DFT results

Task: estimate the r²SCAN result for a SbTl/a-HfO₂ gate stack (remark: a learned potential made the glass; this method failed a lab check: effective work function on HfO₂).
Answer: effective work function of the metal on the dielectric 4.264 eV